Zn4STe3 [P3m1] was studied in Stillinger-Weber (force field), where its cell volume per atom equals 26.1 Å³ per atom.

Within HSE06, Pb2SeTe [P3m1] is found to have a cell volume per atom of 40.2 Å³ per atom.

Ag6CdGa [P4/mmm, #123] was studied in LDA, where its cell volume per atom equals 16.4 Å³ per atom.

Within PBEsol, Cr3Rh13 [Amm2] (at 8 GPa) (remark: doubtful) is found to have a cell volume per atom of 12.8 Å³ per atom.